First-principles data

MS-PBEl run on PtGaSi, (101)-oriented film, ≈10-Å-thick layer with the outermost Ga substituted by Al, indices in the ordered crystal's lattice basis finished: work function = 4.57 eV
r²SCAN run on Au2Al, (001)-oriented film, thickness ~11 Å, Cu replacing the outermost Au atoms finished: work function = 4.25 eV
GGA-PBEsol run on MnCo4Ni8 (C2/m), (100) surface plane, 7.8 Å thick layer finished: work function = 4.57 eV
r²SCAN run on ZrTiPdIn (P4mm), (110) surface plane, 10.6 Å thick layer finished: work function = 4.05 eV
LDA run on Ca3Pd2Ga3Ge (P-62m), (10-10) surface plane, 6.3 Å thick layer finished: work function = 2.50 eV
AM05 run on Sr3Ti2O6 (I4/mmm), (101) surface plane, 11.5 Å thick layer finished: work function = 0.95 eV
rev-vdW-DF2 run on MgLaPd2Ge2, (10-10)-oriented film, approximately 8 Å thick, indexed in the unit cell of the ordered structure finished: work function = 4.55 eV
GGA-PBEsol run on Zr2BN (Cmcm), (001) surface plane, 12.7 Å thick layer finished: work function = 3.27 eV